Simulation summary

ωB97M-V/C-PCM//B3LYP-D4 gives aqueous Si-C scission with HF2⁻ as the etching species (Si(NH2)3-CH2SiH3 cluster for SiCN) (3 further explicit waters, etchant at 1 mol/L, associative path) (remark: this method missed its lab check) a G(product complex) − G(separated reactants) at 25 °C of -90.8 kJ/mol.

r2SCAN-D4/SMD//B3LYP-D4 predicts that the aqueous cleavage of the Si-O bond of Si(OPO(OH)2)(OSiH3)2-OSiH3 (a cluster model of SiO2) by acid hydrolysis with H3O⁺ (3 further explicit waters, etchant at 1 mol/L, associative path) (remark: this method missed its lab check; probably too high, as the hydronium must stay beside the bond) has a G(product complex) − G(separated reactants) at 25 °C of 20.8 kJ/mol.

ωB97M-V/C-PCM//B3LYP-D4 gives the cleavage of the Si–Si bond in the Si cluster model Si(SiH3)2(OH)-SiH3 by aqueous NH2O⁻ (3 further explicit waters, etchant at 1 mol/L, associative path) (remark: this method missed its lab check) a G(product complex) − G(separated reactants) at 25 °C of -100.6 kJ/mol.

ωB97M-V/SMD//B3LYP-D4 predicts that the aqueous cleavage of the Si-O bond of SiF3-OB(OH)2 (a cluster model of borosilicate glass) by water (3 further explicit waters, in pure water, associative path) (remark: this method missed its lab check) has a G(product complex) − G(separated reactants) at 25 °C of -0.4 kJ/mol.

r2SCAN-D4/SMD//B3LYP-D4 predicts that the aqueous cleavage of the Ge-O bond of Ge(OH)3-OH by HF2⁻ (3 further explicit waters, etchant at 1 mol/L, associative path) (remark: this method missed its lab check) has a G(product complex) − G(separated reactants) at 25 °C of -21.8 kJ/mol.

r2SCAN-D4/SMD//B3LYP-D4 gives the aqueous cleavage of the Si-O bond of SiF3-OB(OH)3⁻ (a cluster model of borosilicate glass) by water (3 further explicit waters, in pure water, associative path) (remark: this method missed its lab check) a G(product complex) − G(separated reactants) at 25 °C of -7.8 kJ/mol.

r2SCAN-D4/SMD//B3LYP-D4 predicts that Si–Sn bond cleavage in SiH3-SnH3 (a cluster model of SiGeSn) by F⁻ in aqueous solution (3 further explicit waters, etchant at 1 mol/L, associative path) (remark: this method missed its lab check) has a G(product complex) − G(separated reactants) at 25 °C of -6.5 kJ/mol.

PBE0-D3(BJ)/SMD//B3LYP-D4 predicts that the aqueous cleavage of the Si-Si bond of Si(OH)2F-SiH3 (a cluster model of silicon) by OH⁻ (3 further explicit waters, etchant at 1 mol/L, associative path) (remark: this method missed its lab check) has a G(product complex) − G(separated reactants) at 25 °C of -116.7 kJ/mol.

LC-ωPBE-D3(BJ)/SMD//B3LYP-D4 gives the wet-etch step in which aqueous OH⁻ and N(CH3)4⁺ together break the Si-Ge bond of the SiGe model Si(GeH3)(OH)2-GeH3 (3 further explicit waters, etchant at 1 mol/L, its parts already together, associative path) (remark: this method missed its lab check) a G(product complex) − G(separated reactants) at 25 °C of -108.6 kJ/mol.

DLPNO-CCSD(T)/CBS//B3LYP-D4 plus ωB97M-V/SMD solvation gives the aqueous cleavage of the Ge-H bond of Ge(OH)3-H by F⁻ (3 further explicit waters, etchant at 1 mol/L, associative path) (remark: this method missed its lab check) a G(product complex) − G(separated reactants) at 25 °C of 7.8 kJ/mol.

PBE0-D3(BJ)/SMD//B3LYP-D4 predicts that the rupture of the Si–F bond in Si(OH)3-F by hydrolysis in aqueous medium with NH3 as promoter (3 further explicit waters, etchant at 1 mol/L, associative path) (remark: this method missed its lab check) has a G(product complex) − G(separated reactants) at 25 °C of -9.0 kJ/mol.

ωB97M-V/SMD//B3LYP-D4 predicts that H3O⁺-mediated B–O bond hydrolysis in B(OH)2–OB(OH)2 (B2O3 cluster model) in aqueous solution (3 further explicit waters, etchant at 1 mol/L, associative path) (remark: this method missed its lab check; probably too high, as the hydronium must stay beside the bond) has a G(product complex) − G(separated reactants) at 25 °C of 28.5 kJ/mol.

DLPNO-CCSD(T)/CBS//B3LYP-D4 plus ωB97M-V/SMD solvation gives the aqueous cleavage of the Si-O bond of Si(OH)3-OSiH3 (a cluster model of SiO2) by HF2⁻ (2 further explicit waters, etchant at 1 mol/L, associative path) (remark: this method missed its lab check) a G(product complex) − G(separated reactants) at 25 °C of 5.7 kJ/mol.

ωB97M-V/C-PCM//B3LYP-D4 gives Si-Si scission by F⁻(aq) (Si model cluster: SiH2(OH)-SiH2SiH3) (3 further explicit waters, etchant at 1 mol/L, associative path) (remark: this method missed its lab check) a G(product complex) − G(separated reactants) at 25 °C of -67.5 kJ/mol.

LC-ωPBE-D3(BJ)/SMD//B3LYP-D4 predicts that the water-induced splitting of the Si–N linkage of Si(NH2)2F-NH2 (a molecular model of silicon nitride) in aqueous media (3 further explicit waters, in pure water, associative path) (remark: this method missed its lab check) has a G(product complex) − G(separated reactants) at 25 °C of -70.4 kJ/mol.

ωB97M-V/SMD//B3LYP-D4 gives Si-Sn bond breaking by HF(aq) in SiGeSn modeled as a SiF3-SnH3 cluster (3 further explicit waters, etchant at 1 mol/L, associative path) (remark: this method missed its lab check) a G(product complex) − G(separated reactants) at 25 °C of -80.8 kJ/mol.

ωB97M-V/SMD//B3LYP-D4 predicts that the aqueous cleavage of the Si-N bond of Si(NHSiH3)3-NH2 (a cluster model of silicon nitride) by HF with H3PO4 (3 further explicit waters, etchant at 1 mol/L, its parts already together, associative path) (remark: this method missed its lab check) has a G(product complex) − G(separated reactants) at 25 °C of -79.2 kJ/mol.

ωB97M-V/SMD//B3LYP-D4 gives the reaction of the SiGe model cluster Si(GeH3)(OH)2-GeH3 with two molecules of HF in water that breaks the Si–Ge bond (3 further explicit waters, etchant at 1 mol/L, its parts already together, associative path) (remark: this method missed its lab check) a G(product complex) − G(separated reactants) at 25 °C of -96.5 kJ/mol.

PBE0-D3(BJ)/SMD//B3LYP-D4 gives Si-O cleavage by aqueous HF2⁻ etchant in a Si(OH)3-OB(OH)2 cluster model of BSG (borosilicate glass) (3 further explicit waters, etchant at 1 mol/L, associative path) (remark: this method missed its lab check) a G(product complex) − G(separated reactants) at 25 °C of -13.4 kJ/mol.

DLPNO-CCSD(T)/CBS//B3LYP-D4 plus ωB97M-V/SMD solvation gives the aqueous cleavage of the Si-N bond of SiF3-NHSiH3 (a cluster model of silicon nitride) by water (3 further explicit waters, in pure water, associative path) (remark: this method missed its lab check) a G(product complex) − G(separated reactants) at 25 °C of -40.5 kJ/mol.

LC-ωPBE-D3(BJ)/SMD//B3LYP-D4 gives the aqueous cleavage of the Sc-N bond of Sc(OH)2(H2O)-NHSc(OH)2(H2O) (a cluster model of ScN) by H2O2 (keeping its O-O bond) (3 further explicit waters, etchant at 1 mol/L, a path on which the metal first binds the new group) (remark: this method missed its lab check; includes the metal's uptake of water; the metal may hold too few waters; forms with a further bridge, which can be much lower, were left out) a G(product complex) − G(separated reactants) at 25 °C of -102.5 kJ/mol.

ωB97M-V/SMD//B3LYP-D4 gives the wet-etch step in which aqueous HF2⁻ and NH4⁺ together break the Ge-Si bond of the SiGe model Ge(SiH3)(OH)2-SiH3 (3 further explicit waters, etchant at 1 mol/L, its parts already together, associative path) (remark: this method missed its lab check) a G(product complex) − G(separated reactants) at 25 °C of -27.8 kJ/mol.

PBE0-D3(BJ)/SMD//B3LYP-D4 predicts that the aqueous cleavage of the Si-F bond of Si(OSiH3)3-F (a cluster model of fluorinated SiO2) by water (helped by F⁻) (3 further explicit waters, etchant at 1 mol/L, associative path) (remark: this method missed its lab check) has a G(product complex) − G(separated reactants) at 25 °C of 19.3 kJ/mol.

ωB97M-V/SMD//B3LYP-D4 gives Si(OH)3–OSiH3 + H2O (aqueous Si–O cleavage assisted by H3PO4, SiO2 cluster model) (3 further explicit waters, etchant at 1 mol/L, associative path) (remark: this method missed its lab check) a G(product complex) − G(separated reactants) at 25 °C of 24.0 kJ/mol.